Simulation summary

crystal & space group & system & method & r2SCAN-based G0W0 direct–fundamental gap difference [eV] \\
\hline
La2MgTiO6 & P21/c & start: r²SCAN & G0W0@r2SCAN & 0.00 \\